Simulation summary

Compound  Case  Method  Remark  Result
HF₂⁻ attack on the Si–N bond of Si(SiH₃)₃–NHSiH₃ (SiRN cluster model) in water  3 further explicit waters, etchant at 1 mol/L, associative path  ωB97M-V/SMD//B3LYP-D4  this method missed its lab check; no saddle was found, so a constrained structure stands in for it  ΔE(TS2, Si–N cleavage) relative to separated reactants -46.9 kJ/mol
reaction Zr(N(CH3)2)3(Cp)* + H* → Zr(N(CH3)2)3* + CpH* on Al-terminated D023-ZrAl3(110)  -  rev-vdW-DF2  a lower path, on which other bonds change too, may exist  breaking Zr-C bond distance at the TS 2.44 Å; TS C···H distance (bond formation) 1.44 Å; magnitude of the imaginary vibrational wavenumber at the saddle point, slab kept rigid 968 1/cm; net atomic Bader charges summed over the adsorbate in the transition state -1.28 e; ΔZPE‡ (forward) -0.02 eV
aqueous [Ce(C₆H₈N₃O₂)(H₂O)₇]²⁺ ion  tricapped trigonal prismatic, doublet, ligand bound by 1 amine N and 1 carboxyl O, protonated at ring N; ligand, in any protonation state: L-histidinate  B3LYP-D4/C-PCM with 12 explicit outer waters  -  average bond distance between Ce and the carboxyl O of the ligand 2.495 Å; mean coordination bond length ⟨Ce–N(amine)⟩ 2.678 Å; average cerium–water bond length 2.630 Å; n_HB donated to outer-shell waters 11; number of hydrogen bonds accepted from outer-sphere water molecules 5
Ti-doped Ge (Fd-3m, 3.4×10²⁰ cm⁻³, 0.781 at.% substitutional Ti)  periodic array of neutral dopants, at the undoped r2SCAN lattice, no spin-orbit coupling, conduction band edge taken at L  TASK on r²SCAN geometries  not checked against measurements  computed average in-gap impurity band energy relative to the VBM 0.81 eV; computed bottom of the impurity band in the band gap, measured from the valence band maximum 0.74 eV; computed top of the impurity band in the band gap, measured from the valence band maximum 0.84 eV; electron filling of the in-gap dopant band 0.0 %; Ti site-projected character of the impurity band (IB) within the bandgap 77 %; proportion of the impurity-induced gap states on the titanium atom's nearest neighbours 4 %